Calculated properties

With r2SCAN, we obtain for Cu$_3$TaSe$_3$S in No. 160 a bulk elastic modulus of 39 GPa. With r2SCAN+U, scaled to measurement, we obtain for CaMgO2 in R-3m a Mn²⁺ emission energy (r2SCAN+U) of 1.71 eV. With r2SCAN, we obtain for ThRh$_2$Si$_2$ in No. 139 an elongation of the Wulff polyhedron of 1, a flatness of the crystal's equilibrium form of 1.21, a percentage area of the main crystallographic form in the equilibrium habit of 39.9 %, a surface energy weighted by Wulff facet area fractions of 1.69 J/m^2, an energy of formation for a particle 5 nanometres in size of -0.912 eV/atom and a Wulff crystal sphericity of 0.95. With r2SCAN, we obtain for Cr3Si-type Zr$_3$Hg(210) a work function Φ of 3.7 eV. Calculations on ScNiRu(001) in No. 74 (no spin) with r2SCAN yield a specific surface energy of 2.1 J/m^2. Calculations on Ba8ScZr7O24 in Pm-3m with r2SCAN0 yield a formation energy of -3.6 eV/atom. With r2SCAN+rVV10, we obtain for Th4SiS3 in I4/mmm an elongation of the Wulff polyhedron of 1.05, a flatness of the crystal's equilibrium form of 1, a surface energy weighted by Wulff facet area fractions of 1.16 J/m^2, an energy of formation for a particle 5 nanometres in size of -1.519 eV/atom, a Wulff crystal sphericity of 0.84 and a relative area of the {001} form in the equilibrium morphology of 26.8 %. Calculations on Ta2Mo5 in R-3m with r2SCAN yield a computed band gap of 0.0 eV. Calculations on In$_3$SeS$_3$(100) in No. 217 with r2SCAN yield a molecular H$_2$O adsorption energy (DFT, r2SCAN) of -0.49 eV. Calculations on a neutral C vacancy in Hf6C in P-31m with r2SCAN yield an E$_f$(V$_X$) for the most electronegative element X of 1.96 eV and a change in net spin moment caused by a single vacancy of 0.00 μB. Calculations on GeIrSe(100) in No. 4 with the study of adsorption in HSE06 (starting from r2SCAN+rVV10's structures) yield a DFT-HSE06 adsorption energy of atomic oxygen of 1.32 eV, a DFT-HSE06 adsorption energy of atomic sulfur of -0.52 eV and a HSE06 adsorption energy difference ΔE_O* − ΔE_S* of 1.84 eV. Calculations on stannite-type CuZn$_2$GaSe$_4$ with HSE06 yield a computed minimum vertical gap between the valence and conduction bands of 1.86 eV. Calculations on CuAs$_2$O$_6$ in No. 12 with r2SCAN+U yield a mean atomic volume of 10 Å3/atom. With r2SCAN+rVV10, we obtain for Zn$_3$BeS$_4$ in No. 121 a formation energy of -1.0 eV/atom. Calculations on Ti$_3$Ta$_2$MoB$_4$ in No. 10 with r2SCAN yield a formation energy of -0.7 eV/atom. With r2SCAN, we obtain for Sr$_6$YGa(BO$_3$)$_6$ in No. 148 a mean atomic volume of 12 Å3/atom.